Simulation summary

Crystal & Symmetry & Case & Theory & Remark & Result \\
\hline
CuAl$_{2}$ & I4/mcm & C16 crystal, stretched in the [001] direction, cell otherwise free to relax & RPBE & the same calculation in r2SCAN missed its lab check; the functionals may not fail in the same way & ideal tensile strength (first maximum of the true stress) 7.42 GPa \\
substitutional N at the O site near the interface between SiO$_{2}$ and the polar faces of 4H-SiC & - & depth 0.9 Å in a-SiO$_{2}$ from interface 1, on Si-face 4H-SiC (0001), site with 2 Si bonds & HSE06 & one site in one model; its rebonding leaves an atom further out short of a bond & total spin magnetisation in charge state +1 0.00 Bohr magnetons; N–C bond length, the shortest bond of the N atom, in charge state +1 1.552 angstrom; IAO atomic charge of N for the defect in charge state +1 -0.84 e \\
P21/c monoclinic phase of HfO$_{2}$ with Sc dopants on 6.25% of cation sites and P co-dopants on 6.25% & - & fully relaxed Hf$_{28}$Sc$_{2}$P$_{2}$O$_{64}$ supercell, one special quasi-random structure & r²SCAN+rVV10 & - & mean BEC of Sc 3.93 e; mean BEC of Hf 5.10 e; mean BEC of P 4.07 e; mean BEC of O -2.48 e \\
zinc-blende GaP & - & Si-O pair (Si$_{\mathrm{Ga}}$–O$_{\mathrm{P}}$), charge +1, spin 1/2, about Cs symmetry, nucleus: Ga with 4 P at 2.36 to 2.38 Å, 3.8 Å from the atom with the most spin, mean of 2 alike & HSE06 & this charge is never the stable one; the isotropic part lacks core polarization & isotropic hyperfine parameter a(⁶⁹Ga) 51.8 MHz; ⁶⁹Ga anisotropic hyperfine parameter b (A∥ = a + 2b) 2.98 MHz \\
Se vacancy with added 2 F near the interface of amorphous Al2O3 on monolayer WSe2 & - & 1L-WSe$_{2}$ side of interface 1, defect-interface separation 1.6 Å & HISS & one site in one model; includes a wider rearrangement of the stack; not checked against measurements & passivation energy gain relative to 2 free F atoms (positive = bound), for charge 0 both with and without the added atoms 9.04 eV; passivation energy gain relative to 2 free F atoms (positive = bound), for charge -1 both with and without the added atoms 9.26 eV; binding energy (positive if bound) relative to 2 free F atoms (Fermi level at the VBM of monolayer WSe2) 9.04 eV; binding energy (positive if bound) relative to 2 free F atoms (Fermi level at mid-gap of monolayer WSe2) 9.04 eV \\
GaF$_{3}$(01$\bar{1}$2) slab at its fivefold-coordinated site & - & ligand transfer F* + SiCl(CH3)3 → Cl* + SiF(CH3)3, which hands Cl to a top Ga atom (originally bonded to 5 F), 2.01 nm^2 surface supercell & ωB97M-V//r²SCAN+rVV10 & r2SCAN+rVV10 missed its lab check on barriers; a lower path may exist & E(TS) − E(adsorbed state) 0.56 eV; relative energy of the transition state, with the separated reactants as zero -0.66 eV; barrier for the reverse step, starting from the adsorbed products 0.89 eV \\
the reaction N(CH3)2* → CH3NCH2* + H* on Si-terminated NbSi2(10-12) precovered with 13.7 Si per nm² & - & 1.53 nm² cell & harmonic transition-state theory on r²SCAN+rVV10//rev-vdW-DF2 & the same calculation in rev-vdW-DF2 missed its lab check on clean surfaces' barriers; the surface itself rearranges; the layer rearranges into a lower form than its reference; the layer has a lower arrangement that the search missed & log10 of the reverse rate constant in s⁻¹ at 300 °C, per site at unit coverages 1.7 \\
tetragonal P4mm PbZr$_{0.5}$Ti$_{0.5}$O$_{3}$(001) ferroelectric capacitor with Au(001) electrodes under short-circuit boundary conditions & - & cation-plane thickness 17, (Zr,Ti)O$_{2}$ terminations, ordered Zr-Ti alloy, fcc gold electrodes strained to the film, idealized abrupt single-domain model & PBEsol on r²SCAN+rVV10 geometries & the same calculation in r2SCAN+rVV10 missed its lab check; sensitive to the k-mesh; includes any change in the interface's bonding & n-type Schottky barrier for P away from the electrode relative to P toward it 1.13 eV \\
reaction Ti(CH3CH(CH2)CH3)CpCl2* → Ti(CH3C(CH2)CH3)CpCl2* + H* on Al-terminated γ-TiAl(110) & - & - & harmonic transition-state theory on optB88-vdW//rev-vdW-DF2 & the same calculation in rev-vdW-DF2 missed its lab check on barriers; the barrier may be far too high, as the path may not begin at the reactant's lowest pose; further bonds break past the saddle & log10 of the forward rate coefficient in s⁻¹ at 200 °C 6.9; log10 of the forward rate coefficient in s⁻¹ at 300 °C 7.9; log10 of the forward rate coefficient in s⁻¹ at 400 °C 8.7; log10 of the reverse rate constant in s⁻¹ at 300 °C, per site at unit coverages 9.1 \\
restructured C54 TiSi$_{2}$(001) with 15.3 Br nm⁻² adsorbed on the initially bare surface & - & removal of one surface atom as SiBr4(g), 1.57 nm^2 surface supercell & r²SCAN+rVV10 & not checked against measurements; a lower structure may exist; a rebuilt layer, which a real surface needn't reach; an upper bound; r2SCAN+rVV10's magnetism here may be an artefact & E$_{removal}$ (easiest site found, any ligands from the surface) 0.45 eV \\
a-HfO$_{2}$/a-InGaZn$_{4}$O$_{7}$ stack & - & O atom (bonded to 2 Zn at 1.92 to 1.97 Å and 2 In at 2.13 to 2.35 Å; 5.0 Å from the defect's centre; 2.9 Å into the amorphous InGaZn4O7 from the interface) at an O vacancy (charge 0; 0.6 Å into the amorphous InGaZn4O7 from the interface) in a stack & HSE06 & one small model of the interface & ground-state intrinsic atomic orbital charge q$_{IAO}$ of O -1.11 e \\
isolated Zn adatom at the A-type step (square microfacet) of Os(0001) & - & - & transition-state theory on PBEsol with r²SCAN+rVV10's prefactor & the same calculation in r2SCAN+rVV10 missed its lab check on barriers; only a scale, as the barrier is under 3 kT & terrace hopping rate per path at 250 °C 2.2e+11 s⁻¹; terrace hopping rate per path at 400 °C 3.6e+11 s⁻¹ \\
O interstitial near the Si(001) interface with Si$_{2}$N$_{2}$O & - & 0.3 Å into Si from interface 2, 2 Si bonds at q = 0, 2 Si bonds at q = -2 & TASK & one site in one model; one charge is only metastable; the defect moves or rebonds away from this site; the same calculation in HSE06 missed its lab check & energy of the 0/-2 charge transition level above the valence-band maximum of silicon 1.27 eV \\
transition state of the gas-phase protolysis Ti(CH3)2Cp2 + HI → Ti(CH3)Cp2I + CH4 & - & singlet PES, step 2/2 & ωB97X-D3(BJ) & - & d(H–C) for the bond formed by the reaction 1.11 angstrom; Mayer bond order of the H–C bond formed in the reaction 0.83 \\
bare Au(111) & - & ordered monolayer of the phosphonic acid C2H7O3P (R-PO(OH)2 → RPO3H* + ½ H2, R = ethyl), 3.92 molecules per nm², 2 per cell & BEEF-vdW on rev-vdW-DF2 geometries & this kind of calculation missed its lab check; such changes were mostly too negative; without the herringbone reconstruction & overlayer-induced change in work function ΔW -0.51 eV \\
a-In–Ga–Zn–O with cation ratio In:Ga:Zn = 2:1:2 & - & Zn atom (bonded to 3 O and 1 H; to 4 O without the defect; 1.71 Å from the defect) at an O vacancy with one H 2.3 Å away (charge -1; as H on metal; the missing O was bonded to 2 In and 1 Zn; the metals nearest to the vacant site are In at 1.6 Å, In at 1.8 Å, Zn at 2.3 Å, Zn at 2.8 Å and Zn at 3.3 Å) & r2SCAN & not checked against measurements; a learned potential made the glass; metals trap two of the electrons, and in HSE06 such forms are almost never as stable as charge +1; without the cell's charged background, about 0.2 eV higher per unit of positive charge; with the core hole its sign may differ & initial-state ΔBE(Zn 1s) vs. the Zn mean in the defect-free film 0.68 eV; Zn 1s BE shift (initial state only, same atom, defective minus pristine) 0.75 eV \\
gas-phase ligand exchange Nb(N(CH3)2)5 + AlH(CH3)2 → NbH(N(CH3)2)4 + Al(N(CH3)2)(CH3)2 & - & - & PBE0-D3(BJ)//ωB97X-D3(BJ) & not checked against measurements & ΔH$_{rxn}$ at 298 K -39.3 kJ mol⁻¹ \\
the reaction AlH(CH3)* → AlH* + CH3* on Al-terminated Ni2Al3(10-11) & - & - & optB88-vdW//rev-vdW-DF2 & the same calculation in rev-vdW-DF2 missed its lab check & forward activation barrier from the adsorbed reactant 0.57 eV \\
the reaction WCl5* + AlH3Cl* → WHCl5* + AlH2Cl* on W(110) & - & - & rev-vdW-DF2 & this method missed its lab check; the path's real top is probably higher; only an estimate, as no saddle converged; the top lies below the separated reactants or products & transition-state energy relative to the separately adsorbed reactants 0.83 eV \\
bare 4H-SiC(11-20) & - & Zn atom (in C2H5Zn; bonded to C, and to 2 C and 2 Si of the surface) of reacted ZnEt2 (split into C2H5Zn (on C and Si) and C2H5 (on Si)), coverage 0.93 per nm² & PBEsol ΔSCF on r²SCAN+rVV10 geometries & its lab check passed, but had no case like this; its calibration, in a metal, may not carry over; other products may be lower & Zn 2p3/2 core ionization energy (relative to the vacuum level of the surface with no adsorbate, calibrated using one experimental peak) 1027.58 eV \\
alpha-Al$_{2}$O$_{3}$ & - & F-Cl pair (F$_{\mathrm{O}}$–Cl$_{\mathrm{O}}$), charge -1, spin 1/2, about C1 symmetry, nucleus: Cl with 4 Al at 2.20 to 2.43 Å and 1 F at 2.37 Å, part of the defect, 2.43 Å from the atom with the most spin & r²SCAN on HSE06 geometries & this charge is never the stable one; the isotropic part lacks core polarization; in a test radical the isotropic part was over 25% off the all-electron value & a$_{iso}$(³⁵Cl) 20.8 MHz; b(³⁵Cl) (with A∥ = a + 2b) 1.44 MHz \\
one H atom on free-standing graphene with a Stone-Wales defect & - & - & r²SCAN+rVV10 & r2SCAN+rVV10 missed the one such barrier measured; bonds of the sheet break open; the atom probably desorbs more easily than it passes & ΔE‡ for passage through the sheet (from the landing site) 2.90 eV \\
β-Si$_{3}$N$_{4}$(0001) with NH$_{2}$ and NH coverages of 6.0 and 6.0 nm⁻² & - & band of the symmetric N-H stretch of weakly hydrogen-bonded NH2 bonded to Si (3 modes per cell) at the reacting site before the step N-H* + SiPh(OMe)3 → N-SiPh(OMe)2* + MeOH, supercell cross-section 1.5 nm² & r²SCAN+rVV10 & such values missed their lab check in r2SCAN+rVV10; rough for a hydrogen-bonded group & band position with Morse anharmonic correction 3339 cm^-1 \\
reaction of TaCl$_{5}$ with PH$_{3}$ to form Ta(PH$_{2}$)Cl$_{4}$ and HCl in the gas phase & - & - & ωB97M-V//ωB97X-D3(BJ) & - & Eckart tunneling correction factor for the highest transition state at 100 °C 1.2; Eckart tunneling correction factor for the highest transition state at 200 °C 1.1; Eckart tunneling correction factor for the highest transition state at 300 °C 1.1; Eckart tunneling correction factor for the highest transition state at 400 °C 1.1 \\